DFT results

antipolar orthorhombic (Pbca) HfO2 with Y on 6.25% of the cation sites and Nb on 6.25% of the cation sites, clamped to the polar phase's (001) plane at 0% biaxial strain, in its own lowest orientation, one quasi-random Hf28Y2Nb2O64 cell; r2SCAN+rVV10; effective coordination number of Y 6.8; mean bond length of Y 2.258 Å; effective coordination number of Hf 6.8; mean bond length of Hf 2.133 Å; effective coordination number of Nb 6.7; mean bond length of Nb 2.052 Å
monoclinic (P21/c) ZrO2 with Y on 6.25% of the cation sites and V on 6.25% of the cation sites, stress-free, one quasi-random Zr28Y2V2O64 cell; r2SCAN+rVV10; effective coordination number of Y 6.6; mean bond length of Y 2.254 Å; effective coordination number of Zr 6.5; mean bond length of Zr 2.135 Å; effective coordination number of V 4.3; mean bond length of V 1.817 Å
polar orthorhombic (Pca21) HfO2 with Y on 6.25% of the cation sites and compensating vacancies on 1.56% of the O sites, clamped to the polar phase's (001) plane at -1% biaxial strain, in its own lowest orientation, one quasi-random Hf30Y2O63 cell; r2SCAN+rVV10; effective coordination number of Y 6.4; mean bond length of Y 2.245 Å; effective coordination number of Hf 6.7; mean bond length of Hf 2.122 Å; effective coordination number of O 3.4; mean bond length of O 2.125 Å